First-principles data

PBEsol+DMFT run on Ti3MnPd4 (P4/mmm), -2.4% biaxial strain in the (001) plane finished: largest lasting moment of a d shell in the paramagnet = 0.199 μB, largest instantaneous moment of a d shell = 1.866 μB, mass enhancement of the quasiparticles = 1.172